First-principles data

- nickel monoaluminide (NiAl) (Pm3̄m), iron diffusion by exchange with a vacancy, substitutional on the Al site, paired with V_Al: r2SCAN QB(Fe, TS) from Bader charge analysis 0.63 e, Fe magnetic moment at the saddle point 3.32 μ_B, saddle-point relaxation volume -0.6 Å^3, d_min(Fe-Ni) at the TS 2.30 Å
- single Fe atom on a suspended 1T-PtSe₂ monolayer containing a single Pt vacancy, landing site for approach from below: r2SCAN+rVV10 (remark: the atom pulls one of the sheet's from its place) Bader partial charge of iron 0.75 e, μ_Fe (Hirshfeld) 3.09 μ_B, total magnetic moment 2 μ_B, shortest Fe-Se distance 2.41 Å, shortest Fe-Pt distance 2.42 Å
- one iron atom on an unsupported 1H-phase MoS₂ monolayer with one sulfur vacancy on the upper side, adsorption from the upper side, relaxed: r2SCAN+rVV10 Bader partial charge of iron 0.49 e, μ_Fe (Hirshfeld) 3.33 μ_B, total magnetic moment 4 μ_B, shortest Fe-Mo distance 2.56 Å
- iridium (Ir) (Fm3̄m), iron diffusion by exchange with a vacancy, substitutional on the Ir site, paired with V_Ir: r2SCAN iron Bader net charge in the minimum-energy state 0.86 e, m_Fe, lowest-energy state 3.15 μ_B, relaxation volume in the lowest-energy state -6.7 Å^3, shortest Fe–Ir interatomic distance in the most stable configuration 2.70 Å
- Fe adatom on a free-standing 1T-HfS₂ monolayer containing a single top-layer S vacancy, landing site for approach from below: r2SCAN+rVV10 Bader partial charge of iron 0.31 e, μ_Fe (Hirshfeld) 2.29 μ_B, total magnetic moment 2 μ_B, shortest Fe-S distance 2.20 Å, shortest Fe-Hf distance 2.73 Å
- one Fe atom on free-standing monolayer 1H-WSe2 with two neighbouring Se vacancies in the upper face, where it lands from above: r2SCAN+rVV10 Bader partial charge of iron 0.29 e, μ_Fe (Hirshfeld) 2.81 μ_B, total magnetic moment 2 μ_B, shortest Fe-W distance 2.43 Å, shortest Fe-Se distance 2.71 Å
- single Fe atom on Se-deficient freestanding monolayer GaSe, one Se atom removed from the top surface, adsorption from the upper side, relaxed: r2SCAN+rVV10 Bader partial charge of iron 0.11 e, μ_Fe (Hirshfeld) 2.59 μ_B, total magnetic moment 2 μ_B, shortest Fe-Ga distance 2.41 Å
- single Fe atom on freestanding monolayer 1H-TaS₂ with an O_S substitutional defect in the upper face, landing site for approach from below: rev-vdW-DF2 Bader partial charge of iron 0.59 e, μ_Fe (Hirshfeld) 2.72 μ_B, total magnetic moment 4.33 μ_B, shortest Fe-S distance 2.15 Å, shortest Fe-Ta distance 2.78 Å
- InAs (F-43m), Fe on In's site at the antiphase boundary on (110), after sliding sideways from the ideal structure, charge 0: r2SCAN net atomic charge of Fe from Bader analysis, site nearest the fault plane 0.68 e, nearest-neighbor distance of Fe on the site nearest the fault plane 2.423 Å, Q_Bader(Fe), far from the fault 0.86 e, distance between Fe and its closest neighboring atom, far from the fault 2.461 Å, relaxation volume far from the fault -14.2 Å^3